Computed values

DFT-PBEsol run on V₃Cr₄ (#160), (112̄0) surface plane, film 4.0 angstroms in thickness finished: surface energy = 3.25 J/m2
hybrid DFT (HSE06) run on PbFCl-type LaSF, P atom occupying a S lattice site (P_S), 1 out of 8 finished: lattice constant a = 4.044 Å, lattice constant c = 7.031 Å, mean distance from the doped site to its 13 nearest neighbours = 3.220 Å, change in volume per atom = 0.890 %
DFT-PBEsol run on Ga₂Sc₃InN₆ (#1) (remark: doubtful: it relaxed to a cell whose proportions differ from the given one's by over 8%) finished: electron effective mass = 0.35 m_e
DFT (LDA) run on Mo₃Cr (#123), (110) surface plane, film 4.3 angstroms in thickness finished: work function = 4.76 eV